{"formula": "AgCuZn2Au2Si2Te8", "sg": "P-4", "xc": "r2SCAN", "volume [Å³/atom]": 28.6}
{"formula": "Nd3Ni2TaO9", "sg": "P21/c", "case": "temperature: 300", "xc": "Boltzmann equation in r2SCAN+U", "mean width of the phonons, as a share of their frequency, in r2SCAN+U at 300 K [%]": 2.4, "share of the lattice thermal conductivity that is tunnelling between modes at 300 K by the Boltzmann equation in r2SCAN+U [%]": 20.93}
{"formula": "AgCuAl2S4", "sg": "I-42m", "xc": "PBEsol, with HSE06's band energies", "acoustic phonons' share of the electrons' resistance, to the nearest 5% [%]": 5, "momentum relaxation time of electrons [fs]": 71, "electron mobility from full matrix elements, along the best axis [cm²/(V s)]": 500, "size of the Seebeck coefficient with 10¹⁸ electrons per cm³, by that model [μV/K]": 270, "electrons' density-of-states mass on HSE06's bands [mₑ]": 0.25, "electron mobility in the basal plane, where the crystal is tetragonal, trigonal or hexagonal [cm²/(V s)]": 500}
{"formula": "Ni2HgCd", "sg": "Fdd2", "case": "(110) surface", "xc": "r2SCAN", "surface energy [J/m2]": 1.06}